Computed values

orthorhombic Rh2PdZnO6 [Cmmm] by r2SCAN -> Re ε_r at 633 nm wavelength 7.7, imaginary part of the dielectric function at 633 nm 2.9
cubic CuFeHf2 [Fm-3m] by r2SCAN -> Re ε_r at 633 nm wavelength -0.23, imaginary part of the dielectric function at 633 nm 17
LaCo3Si2 [P6/mmm] by r2SCAN -> Re ε_r at 633 nm wavelength -2.5, imaginary part of the dielectric function at 633 nm 14
tetragonal Ir6MoTa [P4/mmm] by r2SCAN -> Re ε_r at 633 nm wavelength 6.8, imaginary part of the dielectric function at 633 nm 42
orthorhombic AuGeTe [Pca21] by r2SCAN -> Re ε_r at 633 nm wavelength -0.83, imaginary part of the dielectric function at 633 nm 27
tetragonal Cu2Sc3 [P4/mbm] by r2SCAN -> Re ε_r at 633 nm wavelength -7.5, imaginary part of the dielectric function at 633 nm 10
orthorhombic Zn2RhCa2 [Immm] by r2SCAN -> Re ε_r at 633 nm wavelength -4.2, imaginary part of the dielectric function at 633 nm 15
orthorhombic Rh2GeAs [Pmc21] by r2SCAN -> Re ε_r at 633 nm wavelength 14, imaginary part of the dielectric function at 633 nm 22